We ran DFT (r2SCAN) on a (10-11)-oriented rhombohedral KSnF3 surface [R-3, rhombohedral] (film thickness 16.0 Å) and found that its electron affinity is 1.11 eV.

We ran hybrid DFT (HSE06) on a neutral vacant Al site (site 3 of 3) in tetragonal Cu2GaAl3 [P-4m2, tetragonal] (48-atom supercell) and found that its density of states within about 0.4 eV of the Fermi energy is 0.289 states/eV per atom.